First-principles data

VTiNaO5 in Cc was studied in DFT (r2SCAN), where its density equals 3.36 g/cc, its energy above the lowest-energy combination of other phases equals 3 meV per atom and its cohesive energy equals 5.89 eV per atom. Within linear response in r2SCAN, TiNb4Cu in P4/nmm is found to have an EPC constant λ of 1.18. Within r2SCAN+rVV10, ZrSrN2 in R-3m (remark: without LO-TO splitting) is found to have a highest-frequency Γ mode without LO–TO splitting of 603 cm-1. Ni2TlSe3 in R-3m was studied in r2SCAN, of the electrons alone, at long wavelengths, where its n_max − n_min equals 0.810 and its index of refraction equals 4.670. Within DFT (r2SCAN), PtTi2H2 in I4/mmm (remark: the magnetic order is undecided) is found to have a magnetic moment of 0.19 μ_B/atom. Within DFT (r2SCAN), ThYP2 in P4/mmm is found to have a phonon-limited resistivity at 300 K along the most conductive direction (r2SCAN) of 13.84 micro-ohm cm, a resistivity anisotropy ρ_max/ρ_min (r2SCAN) of 1.04, a phonon-limited resistivity at 77 K from the Ziman formula (r2SCAN) of 1.88 micro-ohm cm, a r2SCAN phonon-limited TCR at 300 K of 0.38 % per K, a Drude mean free time of electrons at 300 K from the r2SCAN functional of 16.3 fs and a r2SCAN plasma frequency of 4.63 eV. PaTlO4 in P-4m2 was studied in PBEsol, of the electrons alone, at long wavelengths, where its index of refraction equals 2.663 and its n_max − n_min equals 0.001. NbB2 in I41/amd was studied in PBEsol, Reuss's bound at 300 K, where its PBEsol-calculated K_Reuss at 300 K equals 293 GPa. Within r2SCAN+rVV10, SnLiBr3 in Cm is found to have a formation enthalpy of -1.14 eV per atom. MoNbZr2C4 in P-6m2 was studied in DFT (r2SCAN), where its volume equals 11.8 Å³/atom. Th3CO in P3m1 was studied in DFT (r2SCAN), where its formation enthalpy equals -1.28 eV per atom. H-LaBO3 was studied in DFT (r2SCAN), where its total (electronic + ionic) dielectric constant equals 14.0. When LaBO3 (Pnma) is measured, the static permittivity is 12.5 (ceramic, microwave frequency, sintered at about 1200 C).